DFT results

According to DFT-LDA, potassium hexabromoselenate (space group Fm$\bar{3}$m) (uniaxially strained by +1% along [110], zero transverse strain) (remark: doubtful) has a m$_e$* of 0.27 mₑ.

At the DFT (PBEsol) level, a sheet of MoO3 (+0.75% biaxial strain in its plane) shows a m$_e$* of 0.63 mₑ.

According to DFT-LDA, ScGe$_2$SbTe$_5$ (space group P3m1) (remark: doubtful) has a m$_e$* of 0.60 mₑ.

According to DFT (PBEsol), the strontium aluminum zirconium oxide SrAl$_2$ZrO$_6$ (space group I$\bar{4}$2m) (external pressure of 5 GPa) has a m$_e$* of 1.20 mₑ.

According to TASK, rock-salt silver chloride (biaxial ε$_∥$ = -0.5%, (001) plane) has a m$_e$* of 0.30 mₑ. As measured, unstrained AgCl (Fm-3m) has an electron mass of 0.431 m_e (polaron mass, low temperature, cyclotron resonance).

At the DFT (r2SCAN) level, a 2D sheet of ZrPtS$_2$Se$_2$ (+3.2% in-plane biaxial strain) (remark: doubtful: the k-points may have missed a band edge, or a crossing of bands) shows a m$_e$* of 0.43 mₑ.

According to GLLB-SC, Ti2Si3C5 (space group P3m1) (at 8 GPa) has a m$_e$* of 0.79 mₑ.

According to DFT (r2SCAN), In3ScN4 (space group Pc) (on the lattice of In3AlN4) has a m$_e$* of 0.21 mₑ.

At the DFT-LDA level, InFe3O6 (space group R3) (remark: doubtful) shows a m$_e$* of 3.72 mₑ.

At the RPBE level, HgMg7Te8 (space group Pm) shows a m$_e$* of 0.17 mₑ.

According to DFT (r2SCAN), BST50 (space group Fm$\bar{3}$m) (external pressure of 20 GPa) has a m$_e$* of 0.57 mₑ.

According to GLLB-SC, Sr$_3$SiSe (space group P3m1) (external pressure of 4 GPa) has a m$_e$* of 0.41 mₑ.

At the DFT (PBE) level, K5CsS6 (space group Amm2) shows a m$_e$* of 0.54 mₑ.

According to DFT (r2SCAN), the yttrium gallium aluminum nitride YGaAl$_2$N$_4$ (space group C2/m) (uniaxial strain ∥ [100]: -0.5%) has a m$_e$* of 0.48 mₑ.

At the PBEsol+D3(BJ) level, In8TeSSe6 (space group R3m) (remark: doubtful: the gap is so narrow that the bands may be inverted) shows a m$_e$* of 0.07 mₑ.

According to DFT (PBE), Ba$_4$GeSeTe$_4$ (space group R3m) has a m$_e$* of 0.37 mₑ.

At the PBE+D3(BJ) level, the zinc tin oxide Zn$_2$Sn$_3$O$_8$ (space group C2/m) (external pressure of 4.5 GPa) shows a m$_e$* of 0.21 mₑ.

According to PW91, the barium scandium zirconium oxide BaSc$_2$ZrO$_6$ (space group P4/mmm) has a m$_e$* of 0.75 mₑ.

At the DFT (PBEsol) level, HZO (space group Pmmn) (biaxial ε$_∥$ = -1%, (001) plane) shows a m$_e$* of 0.92 mₑ.

At the GLLB-SC level, rock-salt rubidium fluoride (space group Fm$\bar{3}$m) (biaxial ε$_∥$ = -2%, (110) plane) shows a m$_e$* of 0.53 mₑ.

According to rVV10, WMo3O12 (space group Pm) has a m$_e$* of 0.96 mₑ.

At the DFT (PBE) level, chalcopyrite copper aluminum disulfide (uniaxial strain ∥ [100]: +3%) shows a m$_e$* of 0.20 mₑ. In the lab, unstrained CuAlS2 (I-42d) shows an electron mass of 0.12 m_e (single crystal, exciton reflectivity analysis).

According to BLYP, cubic K2SiF6 (space group Fm-3m) (+1.6% uniaxial strain along [001]) has a m$_e$* of 0.55 mₑ.

At the DFT (r2SCAN) level, delafossite AgTaN$_2$ shows a m$_e$* of 0.37 mₑ.

At the DFT (PBE) level, willemite-II silicon nitride (applied [001]–[110] shear of +1.12%) (remark: doubtful) shows a m$_e$* of 0.73 mₑ. Experiment gives Si3N4 (amorphous) an electron mass of 0.5 m_e (film, approximate value).

At the DFT (r2SCAN) level, the mercury zinc telluride HgZn$_5$Te$_6$ (space group Cm) (biaxial ε$_∥$ = -2%, (100) plane) shows a m$_e$* of 0.10 mₑ.

At the rev-vdW-DF2 level, 2H-tungsten ditelluride (biaxial ε$_∥$ = -1.5%, (0001) plane) shows a m$_e$* of 0.38 mₑ.

According to DFT (r2SCAN), the potassium iron hafnium oxide KFeHf$_2$O$_6$ (space group Amm2) (remark: not the ground state) has a m$_e$* of 5.33 mₑ.

According to DFT (r2SCAN), Cd3Mg2S4Se (space group R3m) has a m$_e$* of 0.20 mₑ.

According to DFT (r2SCAN), Pb$_2$GeSiO$_8$ (space group I$\bar{4}$) has a m$_e$* of 0.13 mₑ.

According to DFT-LDA, the potassium indium telluride KInTe$_2$ (space group I4/mcm) (in the unit cell of TlInTe$_2$) has a m$_e$* of 0.22 mₑ.

According to DFT (PBEsol), Te$_2$Ta$_2$O$_9$ (space group Fdd2) has a m$_e$* of 0.91 mₑ.